GGA-PBEsol run on K₂La₂SiC₃O₁₂ (No. 6) finished: avg. distance from C to its 3 NNs = 1.296 Å, avg. distance from Si to its 3 NNs = 1.571 Å